Computed values

- NbHfSi₂ (R3̄m, #166): PET-OMat-S (machine-learned potential) stiffness matrix element C44 95.68 GPa, VRH Poisson's ratio 0.362, longitudinal sound speed in the polycrystalline material 4.932 km s⁻¹, transverse sound velocity vt of the polycrystalline aggregate 2.293 km s⁻¹, Debye temperature (elastic) 292.9 K